* cubic Laves phase HfCr2: r2SCAN lattice constant a 7.054 Å; vs experiment: a = 7.15 Å (C15 Cu2Mg type, marked 1200°)
* Pd3B (Pnma, orthorhombic), silver atom occupying a palladium lattice site (14-fold site), 8.33% Ag: r2SCAN lattice constant a 5.522 Å, b-axis lattice constant 7.652 Å, c 4.871 Å, average bond length at the dopant site (2 nearest neighbors) 2.329 Å, relative variation of the volume per atom 1.195 %
* GeSi2 (P21/m, monoclinic): PBEsol lattice constant a 5.490 Å, b-axis lattice constant 3.897 Å, c 11.69 Å
* epsilon-Ti2N (P42/mnm), C substituting for N, 1 in 8: r2SCAN lattice constant a 4.951 Å, c 3.041 Å, average bond length at the dopant site (6 nearest neighbors) 2.102 Å, relative variation of the volume per atom 0.762 %